First-principles data

a rearranged form of amorphous Al2O3 with OH, after replacing 3.6 OH per nm² by Br, 1.11 nm² cell / r2SCAN+rVV10 (remark: a rebuilt layer, which a real surface needn't reach; from a provisional projection; one patch of a glass that a learned potential made) / bond-averaged Br-Al ICOHP for added Br atoms with Al coordination number 1: -6.72 eV / mean ICOBI per Br–Al bond, added Br with 1 Al neighbours: 0.86
AlN(0001) (initially 0.75 ML NH2 + 0.25 ML NH3 filling the Al top sites) with 1.0 Br atoms per nm² in place of NH2, 1.00 nm² surface cell / r2SCAN+rVV10 (remark: from a provisional projection; the polar slab has an unscreened field) / bond-averaged Br-Al ICOHP for added Br atoms with Al coordination number 1: -4.88 eV / mean ICOBI per Br–Al bond, added Br with 1 Al neighbours: 0.63